First-principles data

crystal; symmetry; functional; ωp [eV]; rms Fermi velocity ⟨v_F²⟩^(1/2) [×10⁵ m/s]; ρ·λ [×10⁻¹⁶ Ω m²]; minimum plasma frequency [eV]; highest plasma frequency ωp in any direction [eV]; product of resistivity and electron mean free path along the most favourable axis [×10⁻¹⁶ Ω m²]
YRhZn; Pnma; DFT (r2SCAN); 3.89; 4.68; 16.6; 2.95; 4.55; 11.9